| formula | space group | method | result |
|---|---|---|---|
| LuAlF₆ | R3̄, No. 148 | r2SCAN | total magnetic moment per atom 0.0 μ_B/atom |
| SrMg₂N₂ | P3̄m1, No. 164 | r2SCAN | bulk elastic modulus 102 GPa |
| TiVSi | Pnma, No. 62 | r2SCAN | total magnetic moment per atom 0.0 μ_B/atom |
| Na₁₃Ni₇O₂₀ | P2/m, No. 10 | r2SCAN+U | mass per unit volume 4.29 g cm⁻³; energy above the convex hull of competing phases 33 meV per atom |